{"compound": "N(CH3)2 adsorbed on Al-terminated γ-TiAl(110) precovered with 17.5 Al per nm²", "system": "lateral cell area: 1.37 nm²", "method": "rev-vdW-DF2", "shortest bond from adsorbate N to surface Al [Å]": 2.02, "C-H bond length within the adsorbate [Å]": 1.10, "C-N bond length within the adsorbate [Å]": 1.49}